Hf6SnC (space group R-3, rhombohedral) / r²SCAN / bare plasma frequency ωpl: 2.42 eV / r.m.s. Fermi speed: 2.69 ×10⁵ m/s / figure of merit ρ0λ: 23.6 ×10⁻¹⁶ Ω m² / smallest principal plasma frequency: 2.27 eV / plasma frequency along the direction where it is highest: 2.71 eV / electrical resistivity times electron mean free path (ρ·λ) for transport along the best axis: 18.3 ×10⁻¹⁶ Ω m²
NaYb(BH4)4 (space group C2/c, monoclinic) / r²SCAN / computed band gap Eg: 0.8 eV
TlZn2NpBr8 (space group R-3, rhombohedral) / r²SCAN+rVV10 / μ_Np: 3.76 Bohr magnetons
K3TaPoSe3 (space group R3m) / r²SCAN shifted to the HSE06 gap + SOC / static index of refraction (electronic only): 2.24 / ε∞: 5.04 / 589 nm refractive index: 2.55 / Δn(λ → ∞): 0.058 / Δn at 589 nm: 0.183 / threshold energy for direct absorption of 1 per micrometer: 2.22 eV